Within DFT (r2SCAN), the neutral point defect v_V in CrB-type VB (in the vanadium-rich limit) is found to have a formation energy before relaxation of 5.00 eV and a net magnetic moment change Δμ of 0.0 Bohr magnetons.
Within DFT (r2SCAN), the neutral point defect V_Pr in orthorhombic Pr3Pd6Sb5 [Pmmn] (2a site (0.25, 0.25, 0.24), Pr-rich conditions) is found to have a formation energy before relaxation of 4.26 eV and a net magnetic moment change without the 4f contribution of 0.0 Bohr magnetons.
The neutral point defect V_Sr in B1 SrO (in the strontium-rich limit) was studied in DFT (r2SCAN), where its formation energy before relaxation equals 9.11 eV and its net magnetic moment change Δμ equals 2 Bohr magnetons.
Within DFT (r2SCAN), a neutral Ti vacancy in Ti3InN [Pm-3m] (Ti-rich) is found to have a formation energy before relaxation of 1.64 eV and a net magnetic moment change Δμ of 2 Bohr magnetons.
The neutral point defect V_Si in FeB-type HfSi (in the silicon-rich limit) was studied in DFT (r2SCAN), where its formation energy before relaxation equals 2.81 eV.
Within DFT (r2SCAN), the neutral point defect V_Fe in cubic FeTe2 [Pa-3] (in the iron-rich limit) is found to have a formation energy before relaxation of 0.36 eV and a net magnetic moment change Δμ of 3.9 Bohr magnetons.
A neutral Mo vacancy in La2Mo3O12 [P-421m] (site 4e at 0.21 0.71 0.64, Mo-rich) was studied in DFT (r2SCAN), where its formation energy before relaxation equals 18.30 eV and its net magnetic moment change Δμ equals 2 Bohr magnetons.
Within DFT (r2SCAN), the neutral point defect V_Ge in hexagonal SrAlGe [P-6m2] (in the germanium-rich limit) (remark: ends as Al on Ge's site beside a vacancy of Al) is found to have a formation energy before relaxation of 2.51 eV.
The neutral point defect V_N in orthorhombic Ti5C4N [Immm] (in the nitrogen-rich limit) was studied in DFT (r2SCAN), where its formation energy before relaxation equals 3.64 eV and its net magnetic moment change Δμ equals 0.0 Bohr magnetons.
The neutral point defect v_F in hexagonal Sr5V3O12F [P63/m] (in the fluorine-rich limit) was studied in DFT (r2SCAN), where its formation energy before relaxation equals 6.67 eV and its net magnetic moment change Δμ equals 1 Bohr magnetons.
The neutral point defect V_Mo in gamma-MoC [P-6m2] (in the molybdenum-rich limit) was studied in DFT (r2SCAN), where its formation energy before relaxation equals 6.93 eV and its net magnetic moment change Δμ equals 0.0 Bohr magnetons.
The neutral point defect V_Sr in tetragonal SrRuO3 [I4/mcm] (in the strontium-rich limit) was studied in DFT (r2SCAN), where its formation energy before relaxation equals 6.81 eV and its net magnetic moment change Δμ equals 1.9 Bohr magnetons.